Formula & System & Theory & Remark & Transition-state interatomic distance of the Ti–N bond broken in the reaction [Å] & Lower bound on the imaginary frequency of the transition state [1/cm] \\
\hline
(0001)-oriented Ru surface carrying 25% of a monolayer of O in hcp hollows with 2×2 ordering & reaction Ti(NMe2)4 → Ti(NMe2)3* + NMe2* (dissociative adsorption), 1.01 nm² cell & r2SCAN+rVV10 & crowded by its periodic images; other bonds change too; the saddle covers only a later part of the step & 2.83 & 104 \\